r2SCAN+rVV10 run on KMnNpTe3 (P21/m) finished: electron density of states mass = 4.0 m_e, effective density of conduction states at 300 K = 2e+20 per cm³, distance to the next conduction band of its spin = 0.00 eV, hole mass = 0.72 m_e, hole density of states mass = 2.7 m_e, effective density of valence states at 300 K = 1.1e+20 per cm³
r2SCAN+rVV10 shifted to the HSE06 gap run on Cs3NdAc2Se6 (C2/m, No. 12) finished: refractive index at long wavelengths = 2.20, electronic permittivity = 4.83, refractive index at 589 nm = 2.32, birefringence at long wavelengths = 0.076, birefringence at 589 nm = 0.103, Abbe number = 12
DFT (r2SCAN) run on Mg2SiO4 (I-42d) finished: electrons per atom (filled shells, Si 3p) = 0.9, band centre from the valence band top (filled shells, Si 3p) = -3.73 eV, electrons per atom (filled shells, O 2p) = 5.3, band centre from the valence band top (filled shells, O 2p) = -2.11 eV
r2SCAN+rVV10 run on C15H14N4O4 (P-1, No. 2) finished: electrons per atom (filled shells, N 2p) = 2.6, band centre from the valence band top (filled shells, N 2p) = -6.51 eV
DFT (r2SCAN) run on Rh3SnB (P4/mbm) finished: mean Bader basin volume (Rh) = 15.8 Å³, mean Bader basin volume (Sn) = 15.8 Å³, mean Bader basin volume (B) = 6.3 Å³
DFT (r2SCAN) run on ordered La2Sn0.5Si0.5 (P21/m, No. 11) finished: resistivity times mean free path along worst axis = 34.2 ×10⁻¹⁶ Ω m²
r2SCAN+rVV10 shifted to the HSE06 gap run on K3Ag3Ta2S8 (C2/c, No. 15) finished: onset of direct absorption at 1 per μm = 3.39 eV, theoretical onset above band gap = 0.18 eV, onset of direct absorption at 10 per μm = 3.64 eV, direct absorption at 589 nm = 0.00 per μm, efficiency of an ideal solar cell 0.5 μm thick by direct absorption = 1.9 %
r2SCAN+U+rVV10 run on Rb6Mn3Cl14 (P3) finished: nearest neighbours (Mn–Cl) = 2.30 Å, nearest neighbours (Rb–Cl) = 3.20 Å
DFT (r2SCAN) run on CoIrCuSi (F-43m) finished: electrons per atom (filled shells, Co 3d) = 7.9, band centre from the Fermi level (filled shells, Co 3d) = -2.29 eV, electrons per atom (filled shells, Ir 5d) = 8.2, band centre from the Fermi level (filled shells, Ir 5d) = -3.77 eV, electrons per atom (filled shells, Cu 3d) = 9.7, band centre from the Fermi level (filled shells, Cu 3d) = -3.26 eV
r2SCAN shifted to the HSE06 gap run on Rb2PbCdF6 (Fm-3m, No. 225) finished: onset of direct absorption at 10 per μm = 5.71 eV, direct absorption at 589 nm = 0.00 per μm, efficiency of an ideal solar cell 0.5 μm thick by direct absorption = 0.0 %
r2SCAN+rVV10 run on Tl2SrNpS4 (P2/m, No. 10) finished: energy above hull = 34 meV/atom, cohesive energy = 4.47 eV/atom, density = 6.49 g/cm³, formation energy with spin-orbit coupling = -1.438 eV/atom
DFT (r2SCAN) run on ordered Cs0.5K0.5H2 (P1, No. 1) finished: energy above hull = 47 meV/atom, cohesive energy = 1.95 eV/atom, density = 2.22 g/cm³
DFT (r2SCAN) run on Y2Pt6Ge (C2/m, No. 12) finished: resistivity times mean free path along worst axis = 23.9 ×10⁻¹⁶ Ω m²
DFT (r2SCAN) run on Li2Ba6Pb3(P4O13)2(P2O7)2 (P-1, No. 2) finished: mean Bader charge (Li) = 0.91 e, mean Bader charge (Ba) = 1.71 e, mean Bader charge (Pb) = 1.54 e, mean Bader charge (P) = 3.86 e, mean Bader charge (O) = -1.57 e
r2SCAN+U run on CoPO4 (P21, No. 4) finished: nearest neighbours (P–O) = 1.53 Å, nearest neighbours (Co–O) = 1.82 Å
DFT (r2SCAN) run on SrAg9Sn2 (R-3m) finished: width of hyperbolic range = 0.00 eV, mean interband ε2 from 800 to 2500 nm = 58
r2SCAN+rVV10 run on C8H16Br2S2Se (C2/c, No. 15) finished: volume = 10.8 Å³ per atom
DFT (r2SCAN) run on Ca4CuGa (I422, No. 97) finished: wavelength (dip in reflectance) = 720 nm, reflectance (dip in reflectance) = 70 %
r2SCAN + spin-orbit coupling run on VO2F (P1, No. 1) finished: valence spin splitting = 0.00 meV, conduction spin splitting = 3 meV
DFT (r2SCAN) run on SrHfRh (P4/nmm, No. 129) finished: states at the Fermi level = 0.87 per eV per atom
DFT (r2SCAN) run on MgHfZr4 (P21/m) finished: states at the Fermi level = 1.12 per eV per atom
r2SCAN+U+rVV10 run on V(SO4)2 (C2/m) finished: mean electron effective mass = 2.60 electron masses
GW (G0W0 from r2SCAN) run on rhombohedral Ca3SiO5 finished: theoretical band gap = 5.70 eV
DFT (r2SCAN) run on TiVIr6 (P4/mmm, No. 123) finished: interband ε2 (3 eV) = 35, interband ε2 (5 eV) = 9.8